When Si-N bond breaking in silicon nitride (modeled by the cluster Si(OH)3-NH2) by H2O with assistance from F⁻ in aqueous solution (3 extra explicit H2O, [etchant] = 1 M, associative pathway) is calculated with LC-ωPBE-D3(BJ)/SMD//B3LYP-D4 (remark: this method missed its lab check; a lower path may exist; ωB97M-V's Si-N barriers are far below those from measured etch rates), the Gibbs free energy barrier at 25 °C (largest rise from the reactants or any preceding minimum) is 62.9 kJ/mol and the log10 of the pseudo-first-order Eyring rate constant per bond in s⁻¹ at 25 °C and 1 mol/L etchant is 1.8.